DFT results

Within transition-state theory on ωB97M-V//r²SCAN+rVV10, the reaction O-[C5H10F3Si]* + Hf(NMe2)4 → O-Hf(NMe2)3* + [C5H10F3Si]NMe2 (Hf(NMe2)4 = tetrakis(dimethylamido)hafnium) at a full inhibitor layer of (dimethylamino)dimethyl(3,3,3-trifluoropropyl)silane (bound by SiMe2(C2H4CF3)(NMe2) + H* → SiC5H10F3* + C2H7N; 1.7 per nm²) on non-crystalline HfO2 with 6.7 surface OH groups per square nanometer (1.19 nm² cell, gas at 10 Pa) (remark: not checked against measurements; an unconfirmed saddle; one patch of a glass that a learned potential made; other bonds change too; with estimated vibrations) is found to have a lg(k/s⁻¹) for the reaction starting from the adsorbed state, 250 °C of -6.6.
The reaction O-H* + ZrCp(NMe2)3 → O-Zr(C5H5)(NMe2)2* + HNMe2 (ZrCp(NMe2)3 = (cyclopentadienyl)tris(dimethylamido)zirconium) at a full inhibitor layer of (dimethylamino)trimethylsilane (bound by SiMe3(NMe2) + H* → SiC3H9* + C2H7N; 2.8 per nm²), less one molecule per cell, on non-crystalline SiO2 with 4.1 surface OH groups per square nanometer (1.45 nm² cell, gas at 10 Pa) was studied in transition-state theory on optB88-vdW//r²SCAN+rVV10 (remark: not checked against measurements; an unconfirmed saddle; one patch of a glass that a learned potential made; the separated products may be too high; the slab has a lower form; with estimated vibrations), where its log10(net TOF / s⁻¹) at 150 °C, without competing reactions equals 4.2, its log10(net TOF / s⁻¹) at 250 °C, without competing reactions equals 4.0 and its log10(net TOF / s⁻¹) at 350 °C, without competing reactions equals 3.2.
Within transition-state theory on optB88-vdW//r²SCAN+rVV10, the reaction Mo(NtBu)2(NMe2)2 → Mo(NtBu)2(NMe2)* + NMe2* (Mo(NtBu)2(NMe2)2 = bis(tert-butylimido)bis(dimethylamido)molybdenum) at a full inhibitor layer of aniline (bound by aniline → C6H6N* + ½ H2; 2.7 per nm²) on bare W(110) (1.48 nm² cell, gas at 10 Pa) (remark: not checked against measurements; with estimated vibrations) is found to have a log10(net TOF / s⁻¹) at 150 °C, without competing reactions of -21.6, a log10(net TOF / s⁻¹) at 250 °C, without competing reactions of -18.7 and a log10(net TOF / s⁻¹) at 350 °C, without competing reactions of -16.8.
Within optB88-vdW//r²SCAN+rVV10, the reaction Mo(cht)(CO)3 → Mo(cht)(CO)2* + CO* (and then CO leaves to the gas; Mo(cht)(CO)3 = tricarbonyl(cycloheptatriene)molybdenum) at a full inhibitor layer of ethanol (bound by EtOH → C2H5O* + ½ H2; 6.7 per nm²), less one molecule per cell, on clean TiN(100) (1.78 nm² cell) (remark: not checked against measurements; from a constrained structure, not a true saddle) is found to have an E_TS relative to the separated reactants of 1.02 eV, an activation barrier from the adsorbed state of 1.85 eV and a transition-state energy difference between the inhibited and uninhibited surfaces (inhibited − uninhibited, each at its best site) of 1.87 eV.
The reaction SiH2(NEt2)2 → C8H21N2Si* + H* (by C-H scission; SiH2(NEt2)2 = bis(diethylamino)silane) at a full inhibitor layer of butanethiol (bound by BuSH → C4H9S* + ½ H2; 5.7 per nm²) on Ru(0001) (clean surface) (1.57 nm² cell) was studied in r²SCAN+rVV10 (remark: an unconfirmed saddle; the inhibitors move aside, over an unknown barrier), where its Bader charge on the reacting Ru atom in the transition state equals 0.13 e, its Bader charge on the reacting C atom in the transition state equals -0.17 e and its Bader charge on the reacting H atom in the transition state equals -0.07 e.
Within rev-vdW-DF2//r²SCAN+rVV10, the reaction [C4H2S]H* + RuO4 → [C4H2S]ORuO2(OH)* at a full inhibitor layer of thiophene (bound by thiophene → C4H3S* + ½ H2; 4.7 per nm²) on Cu(111) (clean surface) (1.48 nm² cell) (remark: not checked against measurements; the adsorbed precursor is ionized, so this holds only at about one per cell) is found to have an activation barrier from the adsorbed state of 0.66 eV.